First-principles data

Crystal & Symmetry & System & Functional & Elastic strain energy [meV/atom] & Average in-plane normal stress (+ tensile, − compressive) [GPa] \\
\hline
ordered PbSi₀.₂₅Ge₀.₇₅ & P3m1 & (101̄0) biaxial strain, ε = -1.5% & SevenNet-0 (machine-learned potential) & 1.480 & -0.432 \\